{"compound": "amorphous Ga-Zn oxide (Ga:Zn = 2:1)", "system": "Ga atom (bonded to 4 O; 3.51 Å from the defect) at an O vacancy with two H 3.4 and 5.8 Å away (charge +2; as one H on metal and a hydroxyl; the missing O was bonded to 2 Ga and 1 Zn; the metals nearest to the vacant site are Ga at 1.7 Å, Ga at 2.0 Å, Zn at 2.2 Å, Ga at 3.3 Å and Zn at 3.4 Å)", "method": "DFT-r2SCAN", "remark": "such values missed their lab check; a learned potential made the glass; includes a lasting rearrangement of the glass", "C_Q(⁷¹Ga) [MHz]": -22.0, "electric-field-gradient (EFG) asymmetry η": 0.72}
{"compound": "a-In–Ga–Zn–O with cation ratio In:Ga:Zn = 1:1:2", "system": "Ga atom (bonded to 5 O at 1.83 to 2.29 Å), defect-free quenched configuration #8", "method": "r2SCAN with semicore states", "remark": "such values missed their lab check; a learned potential made the glass", "C_Q(⁷¹Ga) [MHz]": 17.6}
{"compound": "amorphous In-Ga oxide (In:Ga = 1:2)", "system": "Ga atom (bonded to 4 O at 1.82 to 1.89 Å), defect-free, quenched sample 6", "method": "r2SCAN with semicore states", "remark": "such values missed their lab check; a learned potential made the glass", "C_Q(⁷¹Ga) [MHz]": 25.6}
{"compound": "amorphous Ga-Zn oxide (Ga:Zn = 5:1)", "system": "Ga atom (bonded to 4 O; 3.93 Å from the defect) at two interstitial H from a split H2 (charge 0; as one H on metal and a hydroxyl; the metals nearest to either H are Ga at 1.6 Å, Ga at 2.4 Å, Ga at 2.5 Å, Zn at 2.8 Å and Ga at 3.0 Å)", "method": "LAK on r2SCAN geometries", "remark": "such values missed their lab check; a learned potential made the glass", "C_Q(⁷¹Ga) [MHz]": 21.8}
{"compound": "a-In–Ga–Zn–O with cation ratio In:Ga:Zn = 1:4:1", "system": "Ga atom (bonded to 5 O; 3.49 Å from the defect) at interstitial H (charge -1; as a hydroxyl; nearest metals Zn at 2.4 Å, Ga at 2.4 Å, Ga at 2.4 Å, Ga at 2.5 Å and Ga at 2.7 Å)", "method": "HSE06 on r2SCAN geometries", "remark": "such values missed their lab check; a learned potential made the glass; metals trap two of the electrons, and in HSE06 such forms are almost never as stable as charge +1; includes a lasting rearrangement of the glass", "C_Q(⁷¹Ga) [MHz]": -11.0}
{"compound": "amorphous In-Ga oxide (In:Ga = 1:5)", "system": "Ga atom (bonded to 5 O; 3.65 Å from the defect) at an O vacancy holding one H (charge +1; as H on metal; the missing O was bonded to 3 Ga; nearest metals Ga at 1.5 Å, Ga at 1.9 Å, Ga at 3.4 Å, Ga at 3.6 Å and Ga at 3.6 Å)", "method": "LAK on r2SCAN geometries", "remark": "such values missed their lab check; a learned potential made the glass; includes a lasting rearrangement of the glass", "C_Q(⁷¹Ga) [MHz]": 17.6}
{"compound": "non-crystalline Ga-Zn oxide of metal composition Ga:Zn = 1:2", "system": "Ga atom (bonded to 5 O at 1.88 to 2.02 Å), defect-free quenched configuration #6", "method": "r2SCAN with semicore states", "remark": "such values missed their lab check; a learned potential made the glass", "C_Q(⁷¹Ga) [MHz]": 24.1}
{"compound": "a-In–Ga–Zn–O with cation ratio In:Ga:Zn = 2:1:3", "system": "Ga atom (bonded to 5 O; 3.45 Å from the defect) at an O vacancy with one H 3.7 Å away (charge +1; as H on metal; the missing O was bonded to 3 In and 2 Zn; the metals nearest to the vacant site are Zn at 2.2 Å, In at 2.2 Å, In at 2.3 Å, In at 2.5 Å and Zn at 2.5 Å)", "method": "HSE06 on r2SCAN geometries", "remark": "such values missed their lab check; a learned potential made the glass", "C_Q(⁷¹Ga) [MHz]": -21.0}